product complex of the gas-phase protolysis Hf(N(CH$_3$)$_2$)4 + N$_2$H$_4$ → Hf(N(CH$_3$)$_2$)3(NH$_2$NH) + HN(CH$_3$)$_2$, total electron spin 0
functional: ωB97M-V//ωB97X-D3(BJ)
remark: not checked against measurements
ΔH_298 with respect to the isolated reactants: -94.4 kJ/mol

the reactant complex of the gas-phase silylation YCl3 + SiHCl3 → Y(SiCl3)Cl2 + HCl, singlet
functional: PBE0-D3(BJ)//ωB97X-D3(BJ)
remark: not checked against measurements
ΔH_298 with respect to the isolated reactants: -57.7 kJ/mol